Computed values

formula	space group	functional	density [g cm⁻³]	decomposition energy (negative if stable) [meV per atom]	E_coh [eV/atom]
Sr24Hf5SiO36	P-3	r²SCAN	5.88	94	5.93